First-principles data

YSc2In2N5 (R3m), [0001] axis strained uniaxially by +2.25% by GGA-PBEsol => volume 12.5 A^3/atom